DFT results

crystal & symmetry & case & method & remark & result \\
\hline
rhombohedral B$_2$O$_3$ & #167 & freestanding sheet, 2 ML & r²SCAN+rVV10 & - & hole eff. mass (directional harmonic avg.) 1.224 m_0 \\
hexagonal Mg$_4$AsCl$_5$ & #189 & - & DFT (LDA) & doubtful & hole eff. mass (directional harmonic avg.) 3.323 m_0 \\
monoclinic MgPb$_3$I$_8$ & #10 & freestanding sheet, 2 ML & PBEsol+D3 & - & hole eff. mass (directional harmonic avg.) 1.626 m_0 \\
monoclinic ordered BeCd$_{0.5}$Zn$_{0.5}$Se$_2$ & #8 & - & DFT-PBEsol & - & hole eff. mass (directional harmonic avg.) 0.347 m_0; polycrystalline shear modulus in the Voigt-Reuss-Hill approximation 32.39 GPa; Young's modulus E in the Hill approximation 83.67 GPa; highest phonon frequency at q = 0 for the cell used in the calculation 515.7 cm-1 \\
tetragonal GeS$_2$ & #137 & freestanding sheet, 3 ML & PBEsol+D3 & - & hole eff. mass (directional harmonic avg.) 0.677 m_0 \\
monoclinic KSbSe$_2$ & #13 & - & SCAN & - & hole eff. mass (directional harmonic avg.) 1.376 m_0 \\
AlInGa2O6 & R3 & - & DFT-PBEsol & doubtful & hole eff. mass (directional harmonic avg.) 1.481 m_0 \\
rhombohedral YInGa$_2$O$_6$ & #146 & - & DFT-PBE & - & hole eff. mass (directional harmonic avg.) 1.815 m_0 \\
monoclinic ordered Ga$_{0.8}$Al$_{0.2}$As$_{0.8}$Sb$_{0.2}$ & #8 & - & DFT-PBE & - & hole eff. mass (directional harmonic avg.) 0.109 m_0 \\
monoclinic ordered SnSe$_{0.25}$S$_{0.75}$ & #6 & freestanding sheet, 1L nanosheet & rev-vdW-DF2 & - & hole eff. mass (directional harmonic avg.) 0.248 m_0 \\
orthorhombic ordered Cd$_{0.25}$Mg$_{0.75}$Se$_{0.25}$Te$_{0.5}$S$_{0.25}$ & #25 & - & DFT-PBEsol & - & hole eff. mass (directional harmonic avg.) 0.610 m_0; polycrystalline shear modulus in the Voigt-Reuss-Hill approximation 13.79 GPa; Young's modulus E in the Hill approximation 37.48 GPa; highest phonon frequency at q = 0 for the cell used in the calculation 309.5 cm-1; mixing energy relative to CdMg$_3$SeTe$_3$ and CdMg$_3$SeS$_3$ in the Pmm2 structure 10.28 meV per atom; Poisson's ratio from the Hill-averaged bulk and shear moduli 0.359 \\
orthorhombic Hf$_2$GeN$_2$O$_3$ & #36 & - & r²SCAN+rVV10 & doubtful & hole eff. mass (directional harmonic avg.) 2.155 m_0 \\